Within DD-RSH-CAM, a Na substitutional on Al (Na_Al) in YAG (yttrium aluminum garnet) (Ia3̄d, No. 230) (Wyckoff 16a site, 6-fold coordinated by O, mean neighbour distance 1.92 Å) (remark: this charge state isn't settled) is found to have a shortest Na–O bond length, q = +2 of 2.04 angstrom, an off-center displacement of Na (charge state +2) of 0.58 angstrom, a shortest Na–O bond length, q = 0 of 2.09 angstrom, an off-center displacement of Na (charge state 0) of 0.28 angstrom, a shortest Na–O bond length, q = -1 of 2.16 angstrom and an off-center displacement of Na (charge state -1) of 0.08 angstrom.
Within r²SCAN, a Na substitutional on Al (Na_Al) in magnesium aluminum oxide spinel (Fd3̄m, No. 227) is found to have a shortest Na–O bond length, q = -1 of 2.15 angstrom and an off-center displacement of Na (charge state -1) of 0.03 angstrom.
Na in an interstitial position (Naᵢ) in ordered Hf₀.₅Zr₀.₅O₂ (P2₁, No. 4) (alloy with ordered site occupancies) was studied in r²SCAN (remark: this charge state isn't settled), where its shortest Na–O bond length, q = -1 equals 2.03 angstrom.
Within DD-RSH-CAM, a Na substitutional on Y (Na_Y) in cubic yttria (Ia3̄, No. 206) (Wyckoff 8a site, 6-fold coordinated by O, mean neighbour distance 2.28 Å) (remark: this charge state isn't settled) is found to have a shortest Na–O bond length, q = +4 of 2.13 angstrom, an off-center displacement of Na (charge state +4) of 0.66 angstrom, a shortest Na–O bond length, q = +3 of 2.19 angstrom, an off-center displacement of Na (charge state +3) of 0.64 angstrom, a shortest Na–O bond length, q = +2 of 2.27 angstrom and an off-center displacement of Na (charge state +2) of 0.34 angstrom.
Interstitial Na in α-quartz GeO2 (P3121) was studied in HSE06, where its shortest Na–O bond length, q = +1 equals 2.17 angstrom.
Within DD-RSH-CAM, Na on Zn's site in wurtzite ZnO (P63mc) is found to have a shortest Na–O bond length, q = +1 of 2.10 angstrom, an off-center displacement of Na (charge state +1) of 0.49 angstrom, a shortest Na–O bond length, q = 0 of 2.13 angstrom, an off-center displacement of Na (charge state 0) of 0.03 angstrom, a shortest Na–O bond length, q = -1 of 2.16 angstrom and an off-center displacement of Na (charge state -1) of 0.01 angstrom.
Na in an interstitial position (Naᵢ) in tetragonal hafnia was studied in DD-RSH-CAM (remark: this charge state isn't settled), where its shortest Na–O bond length, q = -1 equals 2.12 angstrom.
Within HSE06, Na in an interstitial position (Naᵢ) in zircon (ZrSiO₄) (remark: this charge state isn't settled) is found to have a shortest Na–O bond length, q = -1 of 2.04 angstrom.
A Na substitutional on Ta (Na_Ta) in B-tantala was studied in DD-RSH-CAM (remark: this charge state isn't settled), where its shortest Na–O bond length, q = +4 equals 2.15 angstrom, its off-center displacement of Na (charge state +4) equals 0.82 angstrom, its shortest Na–O bond length, q = +2 equals 2.05 angstrom, its off-center displacement of Na (charge state +2) equals 0.37 angstrom, its shortest Na–O bond length, q = 0 equals 2.14 angstrom and its off-center displacement of Na (charge state 0) equals 0.14 angstrom.
Within r²SCAN, a Na substitutional on Nb (Na_Nb) in ferroelectric LN (R3c, No. 161) (remark: this charge state isn't settled) is found to have a shortest Na–O bond length, q = 0 of 2.08 angstrom, an off-center displacement of Na (charge state 0) of 0.47 angstrom, a shortest Na–O bond length, q = -4 of 2.17 angstrom and an off-center displacement of Na (charge state -4) of 0.04 angstrom.
Within DD-RSH-CAM, Na in an interstitial position (Naᵢ) in HfSiO₄ (hafnium orthosilicate) (I4₁/amd, No. 141) is found to have a shortest Na–O bond length, q = +1 of 1.98 angstrom.
Within DD-RSH-CAM, Na on Sn's site in rutile SnO2 (P42/mnm) (remark: this charge state isn't settled) is found to have a shortest Na–O bond length, q = +1 of 2.15 angstrom, an off-center displacement of Na (charge state +1) of 0.00 angstrom, a shortest Na–O bond length, q = -1 of 2.19 angstrom, an off-center displacement of Na (charge state -1) of 0.00 angstrom, a shortest Na–O bond length, q = -2 of 2.20 angstrom and an off-center displacement of Na (charge state -2) of 0.09 angstrom.
Within HSE06, a Na substitutional on Zr (Na_Zr) in t-zirconium dioxide (remark: this charge state isn't settled) is found to have a shortest Na–O bond length, q = -3 of 2.27 angstrom and an off-center displacement of Na (charge state -3) of 0.01 angstrom.
Within DD-RSH-CAM, Na in an interstitial position (Naᵢ) in B-niobium(V) oxide (C2/c, No. 15) is found to have a shortest Na–O bond length, q = +1 of 2.07 angstrom and a shortest Na–O bond length, q = 0 of 2.07 angstrom.
Within DD-RSH-CAM, Na in an interstitial position (Naᵢ) in corundum (aluminum oxide) is found to have a shortest Na–O bond length, q = +1 of 2.02 angstrom and a shortest Na–O bond length, q = 0 of 2.08 angstrom.
Within r²SCAN+rVV10, a Na substitutional on Sn (Na_Sn) in tetragonal stannous oxide is found to have a shortest Na–O bond length, q = -1 of 2.28 angstrom and an off-center displacement of Na (charge state -1) of 0.15 angstrom.
Within HSE06, a Na substitutional on Ga (Na_Ga) in β-gallium(III) oxide (C2/m, No. 12) (4i site, CN = 6 (O), mean d = 1.99 Å) is found to have a shortest Na–O bond length, q = -2 of 2.11 angstrom and an off-center displacement of Na (charge state -2) of 0.03 angstrom.
Interstitial Na in Si2ON2 (Cmc21) was studied in HSE06 (remark: this charge state isn't settled), where its shortest Na–O bond length, q = -1 equals 2.13 angstrom and its shortest Na–O bond length, q = -2 equals 2.33 angstrom.
Within HSE06, a Na substitutional on Ti (Na_Ti) in rutile titania (P4₂/mnm, No. 136) is found to have a shortest Na–O bond length, q = +1 of 2.11 angstrom, an off-center displacement of Na (charge state +1) of 0.10 angstrom, a shortest Na–O bond length, q = -3 of 2.15 angstrom and an off-center displacement of Na (charge state -3) of 0.01 angstrom.
Within HSE06, a Na substitutional on Ga (Na_Ga) in ZnInGaO₄ (indium gallium zinc oxide) (R3m, No. 160) is found to have a shortest Na–O bond length, q = 0 of 2.09 angstrom, an off-center displacement of Na (charge state 0) of 0.46 angstrom, a shortest Na–O bond length, q = -1 of 2.10 angstrom, an off-center displacement of Na (charge state -1) of 0.06 angstrom, a shortest Na–O bond length, q = -2 of 2.13 angstrom and an off-center displacement of Na (charge state -2) of 0.07 angstrom.
Within HSE06, a Na substitutional on Ti (Na_Ti) in tetragonal BTO (P4mm, No. 99) (remark: the perfect host is probably unstable at 0 K) is found to have a shortest Na–O bond length, q = +1 of 2.07 angstrom, an off-center displacement of Na (charge state +1) of 0.44 angstrom, a shortest Na–O bond length, q = 0 of 2.06 angstrom, an off-center displacement of Na (charge state 0) of 0.45 angstrom, a shortest Na–O bond length, q = -3 of 2.19 angstrom and an off-center displacement of Na (charge state -3) of 0.11 angstrom.
A Na substitutional on In (Na_In) in cubic indium(III) oxide (Wyckoff position 24d, coordinated by 6 O at an average distance of 2.19 Å) was studied in HSE06, where its shortest Na–O bond length, q = +2 equals 2.17 angstrom, its off-center displacement of Na (charge state +2) equals 0.32 angstrom, its shortest Na–O bond length, q = +1 equals 2.19 angstrom, its off-center displacement of Na (charge state +1) equals 0.34 angstrom, its shortest Na–O bond length, q = 0 equals 2.23 angstrom and its off-center displacement of Na (charge state 0) equals 0.21 angstrom.
Within r²SCAN, a Na substitutional on Ta (Na_Ta) in LiNbO3-type lithium tantalate (remark: this charge state isn't settled) is found to have a shortest Na–O bond length, q = -2 of 2.16 angstrom, an off-center displacement of Na (charge state -2) of 0.13 angstrom, a shortest Na–O bond length, q = -4 of 2.17 angstrom and an off-center displacement of Na (charge state -4) of 0.13 angstrom.
Within HSE06, Na in an interstitial position (Naᵢ) in Cu₂O (copper(I) oxide) (Pn3̄m, No. 224) is found to have a shortest Na–O bond length, q = +1 of 2.27 angstrom and a shortest Na–O bond length, q = 0 of 2.23 angstrom.